DFT results

hydroxylated (101) face of α-cristobalite SiO2 with 4.9 OH nm⁻² present as single silanols, band of the bend of OH bonded to In and Si (one mode per cell) at the reacting site after the step O-SiMe3* + InMe3 → O-InMe2* + SiMe4 (earlier: SiMe3(NMe2) binds at O-H and loses NMe2 as HNMe2), 1.6 nm² cell by GGA-PBEsol (remark: not checked against measurements; another conformer than in r2SCAN+rVV10; the product may have lower forms; rough, from few k-points) → infrared intensity per cell, sum of the two in-plane polarizations 65 km/mol
(2×1) reconstruction of clean Si(001), band of the antisymmetric Si-Cl stretch of Cl bonded to Si (2 modes per cell) at the reacting site after the step SiHCl3(g) → SiCl3* + H* (at the two atoms of one dimer (bare Ge and bare Ge)), 2.4 nm² cell by GGA-PBEsol (remark: not checked against measurements; the product may have lower forms; rough, from few k-points) → infrared intensity per cell, sum of the two in-plane polarizations 280 km/mol